With r2SCAN+U, we obtain for tavorite V(PO$_4$)F (remark: without scattering by spins) a lattice thermal conductivity along a at 300 K by the Boltzmann equation in r2SCAN+U of 12.04 W/(m K), a lattice thermal conductivity along b at 300 K by the Boltzmann equation in r2SCAN+U of 4.94 W/(m K), a lattice thermal conductivity along c at 300 K by the Boltzmann equation in r2SCAN+U of 10.85 W/(m K), a lattice thermal conductivity in its best direction at 300 K by the Boltzmann equation in r2SCAN+U of 12.09 W/(m K) and a mean lattice thermal conductivity with one isotope of each element at 300 K by the Boltzmann equation in r2SCAN+U of 9.05 W/(m K).